Calculated properties

When Ca2Pd3ZnGa4 (P-4m2) is calculated with r2SCAN, the unscreened free-electron (Drude) plasma energy is 5.52 eV, the minimum unscreened plasma energy over polarizations is 4.41 eV, the energy of the lowest plasmon mode is 12.15 eV, the −ε1/ε2 at 633 nm is 1.6, the opaque-surface solar absorptance α_sol is 25 % and the visible light transmittance of a 10 nm film is 39 %.